formula & case & method & remark & ε$_{vert}$(-1→-2) − E$_{VBM}$(a-Si$_{3}$N$_{4}$) [eV] & relaxation energy after the vertical transition from charge -1 to -2 [eV] & ε$_{vert}$(-2→-1) − E$_{VBM}$(a-Si$_{3}$N$_{4}$) [eV] & relaxation energy after the vertical transition from charge -2 to -1 [eV] & mass-weighted atomic displacement on charge capture or emission, ΔQ (-1/-2) [amu^½ Å] \\
\hline
interstitial-type Si defect near the boundary of a SiO$_{2}$ layer on Si$_{3}$N$_{4}$ & depth 2.4 Å in a-Si$_{3}$N$_{4}$ from interface 1, q = +2: 2 N, 1 O and 1 Si neighbours, q = -2: 2 N and 1 Si neighbours & HSE & one site in one model; a metastable level; includes a wider rearrangement of the stack; the defect moves or rebonds away from this site; its depth differs with its charge; this method missed its lab check & 4.12 & 0.84 & 2.41 & 0.87 & 2.3 \\